1. Ga-Zn-O in the amorphous phase (Ga:Zn at. ratio 1:2), O atom (neighbours Ga at 1.83 Å (which has 4 O), Ga at 1.87 Å (3 O), Zn at 2.07 Å (5 O); 3.2 Å from the defect) at an O vacancy (charge +1; the missing O was bonded to 2 Ga and 2 Zn; nearest metals Zn at 1.7 Å, Ga at 1.8 Å, Ga at 2.2 Å, Zn at 2.9 Å and Ga at 3.6 Å): HSE06 on r2SCAN geometries (remark: not checked against measurements; a learned potential made the glass; this form is never the stable one in HSE06) ¹⁷O isotropic hyperfine coupling constant -38.3 MHz, ¹⁷O hyperfine coupling A_xx (smallest-magnitude principal value) -24.7 MHz, principal ¹⁷O HFCC (middle in magnitude) -25.4 MHz, oxygen-17 principal hyperfine parameter A of largest magnitude -64.9 MHz
2. a-InGaZnO4 (low density, 5.24 g/cc), O atom (neighbours Ga at 1.80 Å (which has 3 O), Zn at 1.97 Å (4 O), Zn at 2.00 Å (4 O); 2.63 Å from the defect) at an O vacancy (charge +1; the missing O was bonded to 2 Ga and 1 Zn; nearest metals Ga at 1.8 Å, Ga at 1.8 Å, Zn at 2.2 Å, Ga at 3.2 Å and In at 3.4 Å): LAK on r2SCAN geometries (remark: not checked against measurements; a learned potential made the glass; this form is never the stable one in HSE06) ¹⁷O isotropic hyperfine coupling constant -49.4 MHz, ¹⁷O hyperfine coupling A_xx (smallest-magnitude principal value) -37.9 MHz, principal ¹⁷O HFCC (middle in magnitude) -38.3 MHz, oxygen-17 principal hyperfine parameter A of largest magnitude -71.9 MHz